Simulation summary

| compound | system | theory | remark | shortest S–Hf distance between the molecule and the surface (S in the molecule, Hf in the surface) [Å] | net charge of the adsorbed molecule by Bader charge analysis [e] |
|---|---|---|---|---|---|
| amorphous HfO2 surface bearing 6.7 OH groups per nm² | thiophene adsorbed, in-plane cell area 1.19 nm² | r2SCAN+rVV10 | one patch of a glass that a learned potential made | 3.26 | 0.01 |